r²SCAN predicts that Ac1 H6 Ru1 Tl1 [P3m1] has a thallium 6s occupation number per atom of 1.6, an occupied Tl 6s band center relative to the valence band maximum of -4.79 eV, a thallium 6p occupation number per atom of 1.2, an occupied Tl 6p band center relative to the valence band maximum of -3.58 eV, a hydrogen 1s occupation number per atom of 1.1 and an occupied H 1s band center relative to the valence band maximum of -3.93 eV.

r²SCAN gives ordered In₃.₇₅Ga₀.₂₅Sn [P4/mmm] an indium 5s occupation number per atom of 1.3, a centre of gravity of the occupied In 5s states with respect to the Fermi energy of -4.45 eV, an indium 5p occupation number per atom of 1.7, a centre of gravity of the occupied In 5p states with respect to the Fermi energy of -3.83 eV, a gallium 4s occupation number per atom of 1.4 and a centre of gravity of the occupied Ga 4s states with respect to the Fermi energy of -4.89 eV.

r2SCAN+rVV10 predicts that Ag1 Cl8 K2 Sn1 [P1̄] has a potassium 3p occupation number per atom of 6.0, an occupied K 3p band center relative to the valence band maximum of -11.75 eV, a silver 4d occupation number per atom of 9.5, an occupied Ag 4d band center relative to the valence band maximum of -3.07 eV, a tin 5s occupation number per atom of 1.1 and an occupied Sn 5s band center relative to the valence band maximum of -8.52 eV.

r2SCAN+rVV10 predicts that C20H26Cl4F2N8P4 [P-1] has a nitrogen 2p occupation number per atom of 4.0, an occupied N 2p band center relative to the valence band maximum of -3.79 eV, a chlorine 3p occupation number per atom of 5.3, an occupied Cl 3p band center relative to the valence band maximum of -3.60 eV, a fluorine 2p occupation number per atom of 5.2 and an occupied F 2p band center relative to the valence band maximum of -5.99 eV.

r²SCAN gives Bi2 O7 Y2 [Fd3̄m] an oxygen 2p occupation number per atom of 5.0 and a centre of gravity of the occupied O 2p states with respect to the Fermi energy of -3.73 eV.

r²SCAN gives Zr4Ga3 [P6/mmm] a zirconium 4d occupation number per atom of 3.1, a centre of gravity of the occupied Zr 4d states with respect to the Fermi energy of -1.52 eV, a gallium 4s occupation number per atom of 1.0, a centre of gravity of the occupied Ga 4s states with respect to the Fermi energy of -6.75 eV, a gallium 4p occupation number per atom of 2.3 and a centre of gravity of the occupied Ga 4p states with respect to the Fermi energy of -3.02 eV.

r²SCAN predicts that ScTi2Sb [Cmcm] has an antimony 5p occupation number per atom of 4.0 and a centre of gravity of the occupied Sb 5p states with respect to the Fermi energy of -3.43 eV.

r²SCAN gives As1 Hf2 Zn1 [P2₁/m] an arsenic 4p occupation number per atom of 3.8 and a centre of gravity of the occupied As 4p states with respect to the Fermi energy of -4.64 eV.

r2SCAN+rVV10 predicts that Ag5 Br5 Cl2 [P1̄] has a silver 4d occupation number per atom of 9.8, a centre of gravity of the occupied Ag 4d states with respect to the Fermi energy of -2.88 eV, a bromine 4p occupation number per atom of 5.4, a centre of gravity of the occupied Br 4p states with respect to the Fermi energy of -2.76 eV, a chlorine 3p occupation number per atom of 5.6 and a centre of gravity of the occupied Cl 3p states with respect to the Fermi energy of -2.63 eV.

r²SCAN gives Ba1 Sr2 Zn4 [Immm] a barium 5p occupation number per atom of 6.0, a centre of gravity of the occupied Ba 5p states with respect to the Fermi energy of -13.93 eV, a zinc 3d occupation number per atom of 10 and a centre of gravity of the occupied Zn 3d states with respect to the Fermi energy of -7.38 eV.

r²SCAN gives Al1 Fe1 Ta4 [P4/mcc] a tantalum 5d occupation number per atom of 4.0, a centre of gravity of the occupied Ta 5d states with respect to the Fermi energy of -1.99 eV, an iron 3d occupation number per atom of 6.7, a centre of gravity of the occupied Fe 3d states with respect to the Fermi energy of -2.53 eV, an aluminum 3p occupation number per atom of 2.5 and a centre of gravity of the occupied Al 3p states with respect to the Fermi energy of -3.03 eV.

r2SCAN+U+rVV10 predicts that Cu1 F8 Sb2 [C2/m] has a fluorine 2p occupation number per atom of 5.6 and an occupied F 2p band center relative to the valence band maximum of -3.68 eV.

r²SCAN gives Ca1 Pt1 Si2 [Cmcm] a platinum 5d occupation number per atom of 9.0, a centre of gravity of the occupied Pt 5d states with respect to the Fermi energy of -4.63 eV, a silicon 3p occupation number per atom of 3.1 and a centre of gravity of the occupied Si 3p states with respect to the Fermi energy of -3.75 eV.

r2SCAN+rVV10 predicts that Ba1 Bi3 Na3 Sr2 [Amm2] has a barium 5p occupation number per atom of 6.0, an occupied Ba 5p band center relative to the valence band maximum of -13.65 eV, a bismuth 6s occupation number per atom of 1.8, an occupied Bi 6s band center relative to the valence band maximum of -9.70 eV, a bismuth 6p occupation number per atom of 4.9 and an occupied Bi 6p band center relative to the valence band maximum of -1.13 eV.

r²SCAN predicts that ordered Hf₁.₅Zr₁.₅In [Pmmm] has a hafnium 5d occupation number per atom of 3.0, a centre of gravity of the occupied Hf 5d states with respect to the Fermi energy of -1.51 eV, a zirconium 4d occupation number per atom of 3.1, a centre of gravity of the occupied Zr 4d states with respect to the Fermi energy of -1.48 eV, an indium 5s occupation number per atom of 1.1 and a centre of gravity of the occupied In 5s states with respect to the Fermi energy of -6.41 eV.

r²SCAN predicts that Cu4Zn2Ga3 [C2/m] has a gallium 4p occupation number per atom of 2.7 and a centre of gravity of the occupied Ga 4p states with respect to the Fermi energy of -3.82 eV.